Q: What does HSE06 on r2SCAN geometries give for a Zn atom (bonded to 4 O; to 3 O without the defect; 3.61 Å from the defect) at an O vacancy with one H 3.7 Å away (charge -1; as H on metal; the missing O was bonded to 2 Ga and 1 Zn; the metals nearest to the vacant site are Zn at 1.4 Å, In at 1.9 Å, Zn at 2.3 Å, Ga at 3.0 Å and Zn at 3.3 Å) in amorphous mixed oxide of indium, gallium and zinc in the atomic proportions 1:1:2 (remark: such values missed their lab check; a learned potential made the glass; metals trap two of the electrons, and in HSE06 such forms are almost never as stable as charge +1)?
A: The quadrupole coupling C_Q of ⁶⁷Zn is 28.8 MHz.

Task: estimate the HSE06 on r2SCAN geometries result for a Zn atom (bonded to 4 O; 2.53 Å from the defect) at an O vacancy holding two H (charge +2; as one H on metal and a hydroxyl; the missing O was bonded to 2 Ga and 1 Zn; nearest metals Ga at 1.8 Å, Ga at 1.9 Å, Zn at 2.6 Å, Zn at 3.2 Å and Ga at 3.4 Å) in amorphous mixed oxide of indium, gallium and zinc in the atomic proportions 1:3:6 (remark: such values missed their lab check; a learned potential made the glass; the sign means little, as η is near 1).
Answer: quadrupole coupling C_Q of ⁶⁷Zn -31.4 MHz

Task: estimate the DFT-r2SCAN result for a Zn atom (bonded to 4 O; 3.98 Å from the defect) at interstitial H (charge +1; as a hydroxyl; nearest metals Zn at 2.4 Å, Zn at 2.5 Å, Zn at 2.6 Å, Zn at 3.2 Å and Zn at 3.2 Å) in amorphous Ga-Zn oxide (Ga:Zn = 1:2) (remark: such values missed their lab check; a learned potential made the glass).
Answer: quadrupole coupling C_Q of ⁶⁷Zn 17.9 MHz and field-gradient asymmetry η 0.50

Q: What does HSE06 on r2SCAN geometries give for a Zn atom (bonded to 4 O at 1.90 to 2.08 Å) in amorphous Ga-Zn-O with Ga:Zn = 1:5 (pristine structure from quench run 4) (remark: such values missed their lab check; a learned potential made the glass)?
A: The quadrupole coupling C_Q of ⁶⁷Zn is 24.2 MHz.

Q: What does LAK on r2SCAN geometries give for a Zn atom (bonded to 4 O; to 5 O without the defect; 1.87 Å from the defect) at an O vacancy (charge +2; the missing O was bonded to 1 In, 1 Ga and 1 Zn; nearest metals Zn at 1.9 Å, In at 2.2 Å, Zn at 2.5 Å, Ga at 3.1 Å and Zn at 3.4 Å) in melt-quenched amorphous InGaZnO4 (quench rate 270 K/ps) (remark: such values missed their lab check; a learned potential made the glass; includes a lasting rearrangement of the glass)?
A: The quadrupole coupling C_Q of ⁶⁷Zn is 37.3 MHz.

Task: estimate the LAK on r2SCAN geometries result for a Zn atom (bonded to 3 O and 1 H; to 5 O without the defect; 1.67 Å from the defect) at an O vacancy holding one H (charge -1; as H on metal; the missing O was bonded to 1 In, 2 Ga and 1 Zn; nearest metals Ga at 1.7 Å, Zn at 2.1 Å, In at 2.3 Å, Ga at 2.6 Å and Ga at 3.4 Å) in amorphous mixed oxide of indium, gallium and zinc in the atomic proportions 1:4:1 (remark: such values missed their lab check; a learned potential made the glass; metals trap two of the electrons, and in HSE06 such forms are almost never as stable as charge +1; includes a lasting rearrangement of the glass).
Answer: quadrupole coupling C_Q of ⁶⁷Zn 26.2 MHz

Task: estimate the DFT-r2SCAN result for a Zn atom (bonded to 4 O; 2.33 Å from the defect) at interstitial H (charge -1; as a hydroxyl; nearest metals Zn at 2.3 Å, Zn at 2.4 Å, Ga at 2.6 Å, Zn at 2.8 Å and Ga at 3.1 Å) in amorphous mixed oxide of indium, gallium and zinc in the atomic proportions 1:2:1 (remark: such values missed their lab check; a learned potential made the glass; metals trap two of the electrons, and in HSE06 such forms are almost never as stable as charge +1).
Answer: quadrupole coupling C_Q of ⁶⁷Zn 27.3 MHz and field-gradient asymmetry η 0.41

Task: estimate the HSE06 on r2SCAN geometries result for a Zn atom (bonded to 3 O; to 4 O without the defect; 1.73 Å from the defect) at an O vacancy with one H 2.2 Å away (charge -1; as H on metal; the missing O was bonded to 2 In and 2 Ga; the metals nearest to the vacant site are In at 1.5 Å, Zn at 1.7 Å, In at 2.3 Å, Ga at 2.8 Å and Ga at 3.7 Å) in amorphous mixed oxide of indium, gallium and zinc in the atomic proportions 4:2:3 (remark: such values missed their lab check; a learned potential made the glass; metals trap two of the electrons, and in HSE06 such forms are almost never as stable as charge +1; the sign means little, as η is near 1).
Answer: quadrupole coupling C_Q of ⁶⁷Zn 20.8 MHz

Task: estimate the DFT-r2SCAN result for a Zn atom (bonded to 4 O; 2.47 Å from the defect) at interstitial H (charge -1; as a hydroxyl; nearest metals Zn at 2.4 Å, Zn at 2.5 Å, Zn at 2.8 Å, Zn at 2.8 Å and Zn at 2.8 Å) in amorphous In-Zn oxide (In:Zn = 1:1) (remark: such values missed their lab check; a learned potential made the glass; it may ionize in a larger cell; metals trap two of the electrons, and in HSE06 such forms are almost never as stable as charge +1).
Answer: quadrupole coupling C_Q of ⁶⁷Zn 24.7 MHz and field-gradient asymmetry η 0.87

Task: estimate the DFT-r2SCAN result for a Zn atom (neighbours O at 1.95, 1.95 and 1.97 Å; H at 1.61 Å; nearest metal Ga at 2.89 Å; 1.61 Å from the defect) at interstitial H (charge -1; as H on metal; nearest metals Zn at 1.6 Å, Ga at 1.7 Å, Ga at 3.0 Å, Ga at 3.1 Å and Ga at 3.6 Å) in amorphous Ga-Zn-O with Ga:Zn = 5:1 (remark: such values missed their lab check; a learned potential made the glass; usually not the lowest form at this charge).
Answer: quadrupole coupling C_Q of ⁶⁷Zn -14.2 MHz and field-gradient asymmetry η 0.79

Q: What does HSE06 on r2SCAN geometries give for a Zn atom (bonded to 4 O; 2.94 Å from the defect) at interstitial H (charge +1; as a hydroxyl; nearest metals Zn at 2.3 Å, Zn at 2.4 Å, Zn at 2.6 Å, Zn at 2.7 Å and Zn at 2.8 Å) in amorphous In-Zn-O with In:Zn = 1:5 (remark: such values missed their lab check; a learned potential made the glass; includes a lasting rearrangement of the glass)?
A: The quadrupole coupling C_Q of ⁶⁷Zn is 30.2 MHz.

Task: estimate the DFT-r2SCAN result for a Zn atom (bonded to 4 O at 1.92 to 2.07 Å) (the lower in coupling of 2 such) in amorphous Ga-Zn-O with Ga:Zn = 1:1 (pristine structure from quench run 6) (remark: such values missed their lab check; a learned potential made the glass).
Answer: quadrupole coupling C_Q of ⁶⁷Zn -21.1 MHz and field-gradient asymmetry η 0.59

Task: estimate the LAK on r2SCAN geometries result for a Zn atom (bonded to 5 O; to 4 O without the defect; 2.54 Å from the defect) at interstitial H (charge -1; as a hydroxyl; nearest metals Zn at 2.2 Å, In at 2.5 Å, Zn at 2.5 Å, Zn at 2.6 Å and Zn at 2.7 Å) in amorphous In-Zn-O with In:Zn = 1:2 (remark: such values missed their lab check; a learned potential made the glass; it may ionize in a larger cell; metals trap two of the electrons, and in HSE06 such forms are almost never as stable as charge +1; includes a lasting rearrangement of the glass).
Answer: quadrupole coupling C_Q of ⁶⁷Zn -12.6 MHz

Task: estimate the HSE06 on r2SCAN geometries result for a Zn atom (bonded to 4 O at 1.95 to 2.04 Å) in amorphous In-Ga-Zn oxide (In:Ga:Zn = 2:1:3) (defect-free, quenched sample 4) (remark: such values missed their lab check; a learned potential made the glass).
Answer: quadrupole coupling C_Q of ⁶⁷Zn -13.6 MHz

Task: estimate the DFT-r2SCAN result for a Zn atom (bonded to 4 O; 2.59 Å from the defect) at interstitial H (charge -1; as H on metal; nearest metals Zn at 1.8 Å, In at 2.0 Å, Zn at 2.6 Å, Ga at 2.8 Å and Ga at 2.9 Å) in amorphous mixed oxide of indium, gallium and zinc in the atomic proportions 1:3:2 (remark: such values missed their lab check; a learned potential made the glass; usually not the lowest form at this charge).
Answer: quadrupole coupling C_Q of ⁶⁷Zn -28.3 MHz and field-gradient asymmetry η 0.85

Q: What does LAK on r2SCAN geometries give for a Zn atom (bonded to 5 O; to 4 O without the defect; 3.32 Å from the defect) at interstitial H (charge -1; as a hydroxyl; nearest metals In at 2.7 Å, In at 2.7 Å, In at 2.9 Å, In at 3.3 Å and In at 3.3 Å) in amorphous In-Zn-O with In:Zn = 5:1 (remark: such values missed their lab check; a learned potential made the glass; metals trap two of the electrons, and in HSE06 such forms are almost never as stable as charge +1; includes a lasting rearrangement of the glass)?
A: The quadrupole coupling C_Q of ⁶⁷Zn is 13.8 MHz.

Task: estimate the HSE06 on r2SCAN geometries result for a Zn atom (bonded to 4 O; 3.22 Å from the defect) at an O vacancy (charge +2; the missing O was bonded to 2 In and 2 Zn; nearest metals Zn at 2.1 Å, Zn at 2.5 Å, In at 2.5 Å, Zn at 2.9 Å and In at 2.9 Å) in amorphous In-Zn-O with In:Zn = 1:3 (remark: such values missed their lab check; a learned potential made the glass; includes a lasting rearrangement of the glass).
Answer: quadrupole coupling C_Q of ⁶⁷Zn -16.3 MHz

Q: What does DFT-r2SCAN give for a Zn atom (bonded to 3 O; to 4 O without the defect; 3.83 Å from the defect) at an O vacancy holding one H (charge -1; as H on metal; the missing O was bonded to 4 In; nearest metals In at 1.7 Å, In at 1.8 Å, In at 2.2 Å, In at 2.4 Å and Zn at 3.2 Å) in amorphous mixed oxide of indium, gallium and zinc in the atomic proportions 5:1:3 (remark: such values missed their lab check; a learned potential made the glass; it may ionize in a larger cell; metals trap two of the electrons, and in HSE06 such forms are almost never as stable as charge +1)?
A: The quadrupole coupling C_Q of ⁶⁷Zn is 45.9 MHz and the field-gradient asymmetry η is 0.64.

Q: What does HSE06 on r2SCAN geometries give for a Zn atom (bonded to 4 O at 1.97 to 2.01 Å) in amorphous mixed oxide of indium, gallium and zinc in the atomic proportions 5:1:6 (pristine structure from quench run 6) (remark: such values missed their lab check; a learned potential made the glass)?
A: The quadrupole coupling C_Q of ⁶⁷Zn is 14.8 MHz.

Task: estimate the DFT-r2SCAN result for a Zn atom (bonded to 4 O; to 3 O without the defect; 3.92 Å from the defect) at interstitial H (charge +1; as a hydroxyl; nearest metals Ga at 2.4 Å, Zn at 2.5 Å, Ga at 2.6 Å, Ga at 3.0 Å and Ga at 3.1 Å) in amorphous Ga-Zn-O with Ga:Zn = 2:1 (remark: such values missed their lab check; a learned potential made the glass).
Answer: quadrupole coupling C_Q of ⁶⁷Zn 14.7 MHz and field-gradient asymmetry η 0.53

Q: What does DFT-r2SCAN give for a Zn atom (bonded to 5 O; to 4 O without the defect; 2.42 Å from the defect) at interstitial H (charge +1; as a hydroxyl; nearest metals Zn at 2.4 Å, In at 2.6 Å, In at 2.8 Å, In at 2.8 Å and In at 3.4 Å) in amorphous In-Zn-O with In:Zn = 2:1 (remark: such values missed their lab check; a learned potential made the glass; includes a lasting rearrangement of the glass)?
A: The quadrupole coupling C_Q of ⁶⁷Zn is 18.4 MHz and the field-gradient asymmetry η is 0.24.

Task: estimate the HSE06 on r2SCAN geometries result for a Zn atom (bonded to 4 O; 3.89 Å from the defect) at an O vacancy with one H 2.9 Å away (charge -1; as H on metal; the missing O was bonded to 4 Zn; the metals nearest to the vacant site are Zn at 1.1 Å, Zn at 1.6 Å, Zn at 2.2 Å, Zn at 3.2 Å and Zn at 3.3 Å) in amorphous In-Ga-Zn oxide (In:Ga:Zn = 1:1:4) (remark: such values missed their lab check; a learned potential made the glass; metals trap two of the electrons, and in HSE06 such forms are almost never as stable as charge +1; includes a lasting rearrangement of the glass).
Answer: quadrupole coupling C_Q of ⁶⁷Zn 35.1 MHz

Task: estimate the HSE06 on r2SCAN geometries result for a Zn atom (bonded to 4 O; 3.69 Å from the defect) at interstitial H (charge -1; as a hydroxyl; nearest metals Ga at 2.3 Å, In at 2.5 Å, Ga at 2.5 Å, In at 2.6 Å and In at 2.9 Å) in amorphous mixed oxide of indium, gallium and zinc in the atomic proportions 3:2:1 (remark: such values missed their lab check; a learned potential made the glass; metals trap two of the electrons, and in HSE06 such forms are almost never as stable as charge +1; includes a lasting rearrangement of the glass).
Answer: quadrupole coupling C_Q of ⁶⁷Zn -8.8 MHz

Task: estimate the DFT-r2SCAN result for a Zn atom (bonded to 5 O; 3.50 Å from the defect) at interstitial H (charge +1; as a hydroxyl; nearest metals In at 2.5 Å, In at 2.6 Å, In at 2.6 Å, In at 2.7 Å and Ga at 2.8 Å) in amorphous mixed oxide of indium, gallium and zinc in the atomic proportions 4:1:1 (remark: such values missed their lab check; a learned potential made the glass; the sign means little, as η is near 1).
Answer: quadrupole coupling C_Q of ⁶⁷Zn -18.5 MHz and field-gradient asymmetry η 0.99